DFT results

Within r2SCAN with a full core hole, an O atom (neighbours Zn at 1.96 Å (which has 4 O), Zn at 1.98 Å (4 O), In at 2.05 Å (4 O); 2.93 Å from the defect) at an O vacancy (charge +2; the missing O was bonded to 1 In and 2 Zn; nearest metals Zn at 1.9 Å, Zn at 2.3 Å, In at 2.4 Å, Zn at 3.3 Å and In at 3.3 Å) in non-crystalline InGaZnO₄ formed by cooling at 270 kelvin per picosecond (remark: such values missed their lab check; a learned potential made the glass) is found to have an O K-edge XANES onset shift (same atom, with defect minus without) of -1.16 eV and an E_centroid(with defect) − E_centroid(without defect) for the same atom's O K-edge absorption of 0.12 eV.